Calculated properties

(010)-oriented In$_{2}$GaP$_{2}$As surface (#44), 8.3 Å thick film; PET-OMAD-S (machine-learned potential); surface formation energy: 0.67 J m⁻²
(110)-oriented TiCrH surface (#38), 7.5 Å thick film; PBEsol (remark: doubtful); vertical distance between the film's topmost and bottommost nuclei: 6.571 Å; min. internuclear distance: 1.677 Å
manganese phosphorus trisulfide, 2D sheet; HSE03; calculated largest energy gap near the Fermi level: 1.733 eV; calculated energy of the lowest unoccupied state relative to the highest occupied state: 1.733 eV; largest atomic spin magnetic moment: 4.493 μ_B
HfSiC$_{2}$ (#160), Al atom occupying a Si lattice site, 1 of 7 replaced; r²SCAN; unit-cell edge length a: 3.321 Å; unit cell dimension c: 16.62 Å; average distance from the dopant site to its 4 nearest neighbors: 2.108 Å; per-atom volume change ΔV/V$_{0}$: 0.987 %
NiSi3P4 (I-42m), neutral Ni-on-Si antisite (site 2 of 2), 32-atom cell, from the pure elements; r²SCAN; formation energy: 0.02 eV
scandium aluminate (#161), neutral vacant Al site, 40-atom simulation cell, with respect to the elemental phases; PBE; formation energy: 11.64 eV
TaAsP (C2/m); r²SCAN; unit-cell edge length a: 9.087 Å; lattice parameter b: 3.342 Å; unit cell dimension c: 7.697 Å; ρ$_{calc}$: 9.288 g/cm3; mean nearest-neighbour (NN) spacing: 2.541 Å; conventional unit-cell parameter β: 118.7 deg
SrGa$_{2}$Al$_{2}$ (#44), neutral Ga self-interstitial, 25-atom supercell; PBE+D3(BJ); average DOS within approximately ±0.4 eV of the Fermi level: 0.299 states/eV per atom
WMoO$_{6}$ (#38), 2D sheet, 1-layer-thick film; optB88-vdW; cleavage energy: 0.45 J m⁻²
Zn$_{2}$SeTe (#160), neutral Se self-interstitial, +0.5% biaxial strain in the (0001) plane (cubic {111}), 28-atom supercell, referenced to the pure elements; LDA (remark: doubtful: it includes the strain energy of another functional's geometry); formation energy: 1.23 eV
AuInTe2 (R3m); PBE (remark: without LO-TO splitting); ω$_{max}$(Γ): 165 cm⁻¹
Cd$_{8}$Zn$_{3}$HgS$_{2}$Se$_{10}$ (#1), Sb atom occupying a Se lattice site (site 4 of 10), 1 of 10 replaced; PBE (remark: doubtful); net spin magnetization integrated over the cell: 0.223 μ_B; largest atomic spin magnetic moment: 0.041 μ_B